First-principles data

LiNi3AlO8 (space group R-3m), temperature: 300 by r2SCAN+U → c-axis lattice thermal conductivity at 300 K from the Boltzmann transport equation with r2SCAN+U 28.87 W/(m·K), enhancement of lattice thermal conductivity by isotopic purification at 300 K (r2SCAN+U) 2.7 %
Sr<sub>3</sub>WO<sub>6</sub> (space group P2<sub>1</sub>/c), temperature: 300 by r2SCAN+U → c-axis lattice thermal conductivity at 300 K from the Boltzmann transport equation with r2SCAN+U 1.94 W/(m·K)
hexagonal delafossite YCuO<sub>2</sub>, temperature: 300 by r2SCAN+U → c-axis lattice thermal conductivity at 300 K from the Boltzmann transport equation with r2SCAN+U 30.07 W/(m·K)
TlTiVO5 (space group Pna21), temperature: 300 by r2SCAN+U → c-axis lattice thermal conductivity at 300 K from the Boltzmann transport equation with r2SCAN+U 0.90 W/(m·K)
AlWO<sub>4</sub> (space group Cmmm), temperature: 300 by r2SCAN+U → c-axis lattice thermal conductivity at 300 K from the Boltzmann transport equation with r2SCAN+U 31.90 W/(m·K)
CuCo<sub>2</sub>AuO<sub>4</sub> (space group P-6m2), temperature: 300 by r2SCAN+U → c-axis lattice thermal conductivity at 300 K from the Boltzmann transport equation with r2SCAN+U 35.38 W/(m·K)
Tl<sub>4</sub>TiSnO<sub>6</sub> (space group P2<sub>1</sub>/m), temperature: 300 by r2SCAN+U → c-axis lattice thermal conductivity at 300 K from the Boltzmann transport equation with r2SCAN+U 0.75 W/(m·K)
Cu<sub>3</sub>TiTa<sub>3</sub>O<sub>11</sub> (space group R-3c), temperature: 300 by r2SCAN+U → c-axis lattice thermal conductivity at 300 K from the Boltzmann transport equation with r2SCAN+U 1.69 W/(m·K)
Hf3V4O16 (space group P-1), temperature: 300 by r2SCAN+U → c-axis lattice thermal conductivity at 300 K from the Boltzmann transport equation with r2SCAN+U 2.47 W/(m·K)
CoAlO<sub>3</sub> (space group R3c), temperature: 300 by r2SCAN+U → c-axis lattice thermal conductivity at 300 K from the Boltzmann transport equation with r2SCAN+U 68.25 W/(m·K)
Cu<sub>2</sub>Pd<sub>2</sub>O<sub>3</sub> (space group I4<sub>1</sub>/amd), temperature: 300 by r2SCAN+U → c-axis lattice thermal conductivity at 300 K from the Boltzmann transport equation with r2SCAN+U 14.24 W/(m·K)
MgCo<sub>2</sub>O<sub>4</sub> (space group Fd-3m), temperature: 300 by r2SCAN+U → c-axis lattice thermal conductivity at 300 K from the Boltzmann transport equation with r2SCAN+U 68.60 W/(m·K)
orthorhombic BaNiO2 (space group Cmcm), temperature: 300 by r2SCAN+U → c-axis lattice thermal conductivity at 300 K from the Boltzmann transport equation with r2SCAN+U 12.10 W/(m·K)
AlTiSbO<sub>6</sub> (space group P4<sub>2</sub>nm), temperature: 300 by r2SCAN+U → c-axis lattice thermal conductivity at 300 K from the Boltzmann transport equation with r2SCAN+U 18.46 W/(m·K)
TiW<sub>18</sub>O<sub>38</sub> (space group P3), temperature: 300, grain: 50 by r2SCAN+U → c-axis lattice thermal conductivity at 300 K from the Boltzmann transport equation with r2SCAN+U 16.24 W/(m·K), κ<sub>L</sub>/κ<sub>L</sub>,bulk for 50 nm grains at 300 K (r2SCAN+U) 24 %
RbKNi4Co2O12 (space group C2/m), temperature: 300 by r2SCAN+U → c-axis lattice thermal conductivity at 300 K from the Boltzmann transport equation with r2SCAN+U 5.14 W/(m·K)